First-principles data

| Formula | Symmetry | Case | Theory | Result |
|---|---|---|---|---|
| Pd1−xAux (x = 0.254) | Fm-3m, no. 225 | statistically disordered mixed crystal | DFT-r2SCAN | mixing enthalpy -41.4 meV/atom; regular-solution coefficient of the mixing energy -0.218 eV per shared site; spin magnetisation per atom 0.21 μB per atom; mass density 13.78 g/cm3; excess volume over the linear Vegard interpolation between end members 0.0 % |
| BeTe1−xSex (x = 0.246) | F-43m, no. 216 | statistically disordered mixed crystal | DFT-r2SCAN | mixing enthalpy 24.9 meV/atom; regular-solution coefficient of the mixing energy 0.268 eV per shared site; mass density 4.87 g/cm3; excess volume over the linear Vegard interpolation between end members 0.1 % |
| Mn1.25Zr3.75Si3 | P63/mcm, no. 193 | statistically disordered mixed crystal | DFT-r2SCAN | mixing enthalpy 85.5 meV/atom; regular-solution coefficient of the mixing energy 0.730 eV per shared site; spin magnetisation per atom 0.53 μB per atom; mass density 5.66 g/cm3; excess volume over the linear Vegard interpolation between end members 4.0 % |
| GdAlxGa1−xO3 (x = 0.125) | Pnma, no. 62 | statistically disordered mixed crystal | DFT-r2SCAN | mixing enthalpy 2.7 meV/atom; regular-solution coefficient of the mixing energy 0.123 eV per shared site; spin magnetisation per atom 0.00 μB per atom; mass density 8.05 g/cm3; excess volume over the linear Vegard interpolation between end members 0.1 % |
| BaxSr1−xCu2O2 (x = 0.125) | I41/amd, no. 141 | statistically disordered mixed crystal | DFT-r2SCAN | mixing enthalpy 1.2 meV/atom; regular-solution coefficient of the mixing energy 0.053 eV per shared site; mass density 5.67 g/cm3; excess volume over the linear Vegard interpolation between end members 0.0 % |
| HfxTi1−xO2 (x = 0.875) | P21/c, no. 14 | statistically disordered mixed crystal | DFT-r2SCAN | mixing enthalpy 10.9 meV/atom; regular-solution coefficient of the mixing energy 0.299 eV per shared site; mass density 9.48 g/cm3; excess volume over the linear Vegard interpolation between end members 0.4 % |
| NixCu1−xO (x = 0.625) | Fm-3m, no. 225 | statistically disordered mixed crystal | r2SCAN+U | mixing enthalpy 9.5 meV/atom; regular-solution coefficient of the mixing energy 0.081 eV per shared site; mass density 6.83 g/cm3; excess volume over the linear Vegard interpolation between end members 1.1 % |
| Ta1−xVx (x = 0.5) | Im-3m, no. 229 | statistically disordered mixed crystal | DFT-r2SCAN | mixing enthalpy 60.4 meV/atom; regular-solution coefficient of the mixing energy 0.242 eV per shared site; mass density 12.2 g/cm3; excess volume over the linear Vegard interpolation between end members 1.6 % |